SnLiCsN2 (space group P-4m2, tetragonal) (+0.5% isotropic strain within the (001) plane) was studied in PBEsol, where its atomic volume equals 19 Å3/atom.
A two-dimensional structure of Hf3S5Se (-0.75% in-plane biaxial strain) was studied in RPBE, where its ionization energy equals 6.2 eV.
Within LDA (VWN), MoSeTe (space group P-6m2, hexagonal) is found to have a hole effective mass m_h* harmonically averaged over directions of 0.769 m_e.
Within PBE, TaZr5C4 (space group P3m1, trigonal) (at a pressure of 1.5 GPa) is found to have a density of states N(E) averaged over approximately E_F ± 0.2 eV of 0.528 states/eV per atom.